| crystal | space group | theory | largest component of the clamped Pockels tensor [pm/V] | largest product of refractive index cubed and clamped Pockels coefficient [pm/V] | clamped (n³r/ε)_max with ε along the field [pm/V] |
|---|---|---|---|---|---|
| InAsO3 | R3m | at 0 K, r2SCAN+rVV10 | 2.66 | 16.7 | 2.71 |